the trigonal intermetallic Sc₃Zn₂Ga (112̄0) surface (space group P3̄m1) (d_slab = 7.0 Å) was studied in LDA, where its DOS within ~0.2 eV of E_F equals 0.939 states/eV per atom. S at the O position (S_O) (4-fold site) in GdFeO3-type YTiO₃ (1-in-24 replacement) was studied in HSE06 (remark: doubtful), where its calculated largest gap near E_F equals 2.078 eV. When undoped YTiO3 (orthorhombic perovskite, Pnma) is measured, the band gap is 1.0 eV (Mott gap). the tetragonal intermetallic MoPd₇ (100) surface (space group I4/mmm) (d_slab = 9.7 Å) was studied in HSE06, where its E_vac − E_F equals 4.8 eV. A neutral Se vacancy in La3PSe2 (space group P-3m1) (24-atom cell, from the pure elements) was studied in PBEsol, where its E_f equals 4.6 eV. Within PBEsol, the trigonal ScTlGeBr₆ (112̄0) surface (space group P312) (d_slab = 7.0 Å) is found to have a specific surface energy of 0.1 J/m2. Within r2SCAN, Br at the Cl position (Br_Cl) (site 1 of 2) in rhombohedral sodium lead manganese chloride (Na₂PbMnCl₆) (space group R3) (1-in-24 replacement) is found to have a unit-cell edge length a of 6.926 Å, a c-axis length of 18.68 Å, a mean dopant–neighbour distance over the 4 closest atoms of 2.887 Å and a relative change in volume per atom of 0.668 %. Within HSE06, rhombohedral barium titanium oxide (Ba₃Ti₄O₉) (space group R3̄m) is found to have a largest atomic spin magnetic moment of 0.871 μB. Within HSE03, triclinic intermetallic Pt₅Cu₄ (space group P1) is found to have a DOS within ~0.4 eV of E_F of 0.580 states/eV per atom.